RhAg4 in I4/m, No. 87, -2.4% uniaxial strain along [001] by r²SCAN+rVV10 => density of states within about 0.2 eV of the Fermi level 0.422 states/eV per atom
Sn3Si7 in I-4m2, +3% uniaxial strain along [110] by vdW-DF-cx (remark: doubtful: the average over energy may be far from the value at the Fermi level itself, and can even change the other way) => density of states within about 0.2 eV of the Fermi level 0.137 states/eV per atom